Calculated properties

Crystal	System	Method	Result
transition state in the aqueous cleavage of the Sn-O bond of Sn(OH)2F-OSn(OH)3 (a cluster model of SnO2) by OH⁻	3 further explicit waters, etchant at 1 mol/L, hydrolysis; at this point: Sn-O breaks	B3LYP-D4/C-PCM	length of the Sn–O bond to the leaving group 2.997 angstrom; imaginary frequency (absolute value) 86 cm-1
the transition state in the aqueous cleavage of the Sn-O bond of Sn(OH)3-OIn(OH)2(H2O) (a cluster model of an oxide of In, Ga, Zn or Sn, such as IGZO or ITO) by water	3 further explicit waters, in pure water, hydrolysis; at this point: Sn-O breaks	B3LYP-D4/C-PCM	length of the Sn–O bond to the leaving group 3.276 angstrom; imaginary frequency (absolute value) 64 cm-1
transition state in the aqueous cleavage of the Sn-O bond of Sn(OH)3-OGa(OH)2(H2O) (a cluster model of an oxide of In, Ga, Zn or Sn, such as IGZO or ITO) by OH⁻	3 further explicit waters, etchant at 1 mol/L, hydrolysis; at this point: Sn-O breaks	B3LYP-D4/C-PCM	length of the Sn–O bond to the leaving group 3.078 angstrom; imaginary frequency (absolute value) 79 cm-1
transition state in the aqueous cleavage of the Sn-O bond of Sn(OH)3-OSn(OH)3 (a cluster model of SnO2) by water	1 further explicit water, in pure water, hydrolysis; at this point: Sn-O breaks	B3LYP-D4/C-PCM	length of the Sn–O bond to the leaving group 3.187 angstrom; imaginary frequency (absolute value) 78 cm-1
gaseous Sn(OH)4	name: tetrahydroxotin	ωB97X-D3(BJ)	Sn–O distance (center to ligand) 1.941 angstrom; smallest O–Sn–O bond angle 106 degrees; max. bond angle O-Sn-O 116 degrees
water-solvated Sn(OH)$_3$-OSi(OH)$_3$	reactant, before attack at the bond written as a dash	B3LYP-D4/C-PCM	length of the Sn–O bond to the leaving group 1.978 angstrom
the first transition state in the aqueous cleavage of the Sn-O bond of Sn(OH)3-OGa(OH)2(H2O) (a cluster model of an oxide of In, Ga, Zn or Sn, such as IGZO or ITO) by H3PO4	3 further explicit waters, etchant at 1 mol/L, a path on which the metal first binds the new group; at this point: Sn-O forms	B3LYP-D4/C-PCM	length of the Sn–O bond to the leaving group 2.154 angstrom; imaginary frequency (absolute value) 64 cm-1; incipient Sn–O bond length 3.205 angstrom; attack angle relative to the bond to the leaving group 78 degrees
first transition state in the aqueous cleavage of the Sn-O bond of Sn(OH)3-OSi(OH)3 (a cluster model of a silicate of Sn) by H3PO4	3 further explicit waters, etchant at 1 mol/L, a path on which the metal first binds the new group; at this point: Sn-O forms	B3LYP-D4/C-PCM	length of the Sn–O bond to the leaving group 1.968 angstrom; imaginary frequency (absolute value) 59 cm-1; incipient Sn–O bond length 3.297 angstrom; attack angle relative to the bond to the leaving group 73 degrees
first intermediate in the aqueous cleavage of the Sn-O bond of Sn(OH)3-OZn(OH)(H2O)2 (a cluster model of an oxide of In, Ga, Zn or Sn, such as IGZO or ITO) by H2O2 (keeping its O-O bond)	3 further explicit waters, etchant at 1 mol/L, a path on which the metal first binds the new group; at this point: with the bond whole and a new group other than water on the metal	B3LYP-D4/C-PCM	length of the Sn–O bond to the leaving group 2.140 angstrom
third transition state in the aqueous cleavage of the Sn-O bond of Sn(OH)3-OGa(OH)2(H2O) (a cluster model of an oxide of In, Ga, Zn or Sn, such as IGZO or ITO) by H3PO4	3 further explicit waters, etchant at 1 mol/L, a path on which the metal first binds the new group; at this point: Sn-O forms	B3LYP-D4/C-PCM	length of the Sn–O bond to the leaving group 2.123 angstrom; imaginary frequency (absolute value) 60 cm-1; incipient Sn–O bond length 2.859 angstrom; attack angle relative to the bond to the leaving group 90 degrees
third intermediate in the aqueous cleavage of the Sn-O bond of Sn(OH)3-OSn(OH)3 (a cluster model of SnO2) by oxalic acid	3 further explicit waters, etchant at 1 mol/L, a path on which the metal first binds the new group; at this point: with the bond whole and a new group other than water on the metal	B3LYP-D4/C-PCM	length of the Sn–O bond to the leaving group 2.147 angstrom
intermediate in the aqueous cleavage of the Sn-O bond of Sn(OH)3-OGa(OH)2(H2O) (a cluster model of an oxide of In, Ga, Zn or Sn, such as IGZO or ITO) by HF2⁻	3 further explicit waters, etchant at 1 mol/L, a path on which the metal first binds the new group; at this point: with the bond whole and a new group other than water on the metal	B3LYP-D4/C-PCM	length of the Sn–O bond to the leaving group 2.160 angstrom; tin–fluorine distance in the new bond 2.024 angstrom; entering group–reaction centre–leaving group bond angle 170 degrees